First-principles data

formula  case  method  remark  E_t − E_v (0/-2), a-HfO2 [eV]  E_CBM(a-HfO2) − ε(0/-2) [eV]  E_t − E_v (0/-2), a-SiO2 [eV]  E_CBM(a-SiO2) − ε(0/-2) [eV]
interstitial O near the interface of amorphous HfO2 on amorphous SiO2  4.0 Å into the amorphous SiO2 from interface 1, bonded to 2 O at charge +2, bonded to 3 Hf at charge -2  HSE06 hybrid DFT  one site in one model; the defect moves or rebonds away from this site; not converged with the cell's size; its depth differs with its charge; this method missed its lab check  1.57  3.98  2.35  5.12